Simulation summary

- gaseous CaO⁻, doublet, anion of: calcium monoxide: ωB97X-D3(BJ) Ca–O interatomic distance 1.875 Å
- gaseous Ca(tfac)2, tfac: trifluoroacetylacetonato: PBE0-D3(BJ) R(Ca-O), central atom-ligand 2.226 Å, partial charge on the central Ca from IAO population analysis 1.81 e, Bader charge of the central Ca atom 1.68 e
- gaseous Ca(thd)2, thd: 2,2,6,6-tetramethyl-3,5-heptanedionato: PBE0-D3(BJ) R(Ca-O), central atom-ligand 2.214 Å, partial charge on the central Ca from IAO population analysis 1.81 e, Bader charge of the central Ca atom 1.66 e